r²SCAN+rVV10 run on C6H22Cl4N2Sn (P-1) finished: average N Bader charge = -1.12 e, average H Bader charge = 0.14 e, average Sn Bader charge = 1.83 e, average C Bader charge = 0.03 e, average Cl Bader charge = -0.72 e
r2SCAN run on monoclinic Cs2F4O2U (No. 12) finished: average Cs Bader charge = 0.93 e, average U Bader charge = 3.14 e, average O Bader charge = -0.98 e, average F Bader charge = -0.76 e
r2SCAN run on rhombohedral Ca3Cu2Pt7 (No. 166) finished: average Ca Bader charge = 1.45 e, average Pt Bader charge = -0.67 e, average Cu Bader charge = 0.18 e
r2SCAN run on orthorhombic Ga5Ir6Mg (No. 65) finished: average Mg Bader charge = 1.64 e, average Ir Bader charge = -1.00 e, average Ga Bader charge = 0.88 e